Simulation summary

At the r2SCAN meta-GGA level, La6RhIr2Pt (R3) shows a mean atomic volume of 30.4 Å³/atom.
At the r²SCAN+U shifted to the HSE06 gap level, TlFe3(CO3)4 (C2) shows a calculated absorption onset energy minus bandgap of 0.01 eV, a lowest photon energy with direct absorption coefficient α_dir ≥ 10 μm⁻¹ of 3.23 eV, an α_direct at λ = 589 nm of 6.0 per μm and a limiting efficiency of a 0.5-micrometre-thick solar cell based on the direct absorption spectrum of 18.1 %.
According to r²SCAN+rVV10 shifted to the HSE06 gap, Rb2MnZr2Se6 (C2/m) has a refractive index n for 589 nm light polarised normal to (001) of 2.54, a refractive index at 589 nm in a direction 23° from the a axis of 3.44 and a RI at 589 nm (vibration direction 23° from b) of 3.70.
According to r2SCAN meta-GGA, MnFeAs (P-62m) has an average partial charge on manganese by Bader partitioning of 0.82 e, an average partial charge on iron by Bader partitioning of 0.27 e and an average partial charge on arsenic by Bader partitioning of -1.09 e.